Calculated properties

Compound & Symmetry & System & Functional & Remark & Result \\
\hline
delafossite AgScO2 & R-3m & - & r2SCAN+D3(BJ) & - & hole mass (harmonic mean over directions) 0.707 m_e \\
O3-CoNaO$_2$ & - & +0.5% uniaxial strain along [1-100] & WC & doubtful & hole mass (harmonic mean over directions) 4.436 m_e \\
InAlWO6 & P-31c & +2.4% biaxial strain in the (11-20) plane & r2SCAN meta-GGA & doubtful & hole mass (harmonic mean over directions) 2.024 m_e \\
ordered Sb$_2$S$_{1.5}$Se$_{1.5}$ & - & 2D sheet, +2% biaxial strain in its plane & SCAN & - & hole mass (harmonic mean over directions) 0.414 m_e \\
tetragonal ordered Ga$_{0.5}$Al$_{0.5}$As & P$\bar{4}$m2 & - & DFT (PBEsol) & - & hole mass (harmonic mean over directions) 0.155 m_e \\
orthorhombic B$_2$GaP$_3$ & Imm2 & - & TASK & - & hole mass (harmonic mean over directions) 0.255 m_e \\
ScZrTaO6 & P42nm & - & mBEEF & - & hole mass (harmonic mean over directions) 2.144 m_e \\
monoclinic magnesium lead oxide Mg$_2$PbO$_4$ & C2/m & - & WC & doubtful & hole mass (harmonic mean over directions) 2.215 m_e \\
CdI2-type SiS2 & P-3m1 & at 4 GPa & DFT-LDA & - & hole mass (harmonic mean over directions) 0.475 m_e \\
orthorhombic indium tantalum oxide InTaO$_4$ & Cmcm & -0.8% biaxial strain in the (001) plane & AM05 & - & hole mass (harmonic mean over directions) 1.452 m_e \\
tetragonal Cu$_3$Se$_2$Te$_2$V & I$\bar{4}$m2 & - & DFT-LDA & - & hole mass (harmonic mean over directions) 0.503 m_e \\
orthorhombic CCaO$_3$ & Pmmn & on the lattice of SrCO3 & r2SCAN+rVV10 & - & hole mass (harmonic mean over directions) 1.916 m_e \\
monoclinic ordered WSe$_{1.25}$Te$_{0.75}$ & Cm & +3.6% uniaxial strain along [010], other dimensions held & DFT-LDA & - & hole mass (harmonic mean over directions) 0.894 m_e \\
C8H12S4 & P-1 & at 3 GPa & rVV10 & - & hole mass (harmonic mean over directions) 2.070 m_e \\
CdP2 & Pna21 & - & DFT (PBEsol) & - & hole mass (harmonic mean over directions) 0.537 m_e \\
triclinic C$_{10}$H$_{14}$O$_4$Pt & P$\bar{1}$ & -2.4% biaxial strain in the (001) plane & r2SCAN+D3(BJ) & doubtful & hole mass (harmonic mean over directions) 1.911 m_e \\
triclinic C$_{32}$H$_{22}$CuN$_8$O$_4$S$_4$ & P1 & - & HSE06+D3(BJ) & doubtful & hole mass (harmonic mean over directions) 7.249 m_e \\
rhombohedral Be$_2$CdS$_2$Se & R3m & - & r2SCAN-L & - & hole mass (harmonic mean over directions) 0.514 m_e \\
monoclinic C$_6$Cl$_2$N$_2$S$_4$ & P2$_1$/c & at 2 GPa & r2SCAN+D4 & - & hole mass (harmonic mean over directions) 2.214 m_e \\
CuAl3As2Se2 & P-4m2 & - & mBJ & - & hole mass (harmonic mean over directions) 0.706 m_e \\
triclinic AlCaGaSe$_3$Te & P1 & - & r2SCAN meta-GGA & - & hole mass (harmonic mean over directions) 0.787 m_e \\
tetragonal GeHfO$_4$ & I$\bar{4}$m2 & - & AM05 & - & hole mass (harmonic mean over directions) 3.693 m_e; shear modulus (Hill average) 61.65 GPa; Young's modulus (Hill average) 166.9 GPa; elastic constant C11 336.1 GPa; elastic constant C12 102.6 GPa \\
rhombohedral Cl$_3$H$_4$NSn & R3 & on the lattice of H4SnNBr3 & LAK & - & hole mass (harmonic mean over directions) 0.726 m_e \\
triclinic C$_4$H$_{10}$Se & P1 & - & rVV10 & - & hole mass (harmonic mean over directions) 4.833 m_e \\